| Compound | Symmetry | Method | Density of states within about 0.4 eV of the Fermi energy [states/eV per atom] |
|---|---|---|---|
| Sc-Pt-Ga-Al compound Sc2Pt2Ga3Al | Cm, no. 8 | BEEF-vdW | 0.406 |
| hafnium tungsten palladium silicide (HfW3Pd4Si4) | Pm, no. 6 | HSE12 | 0.291 |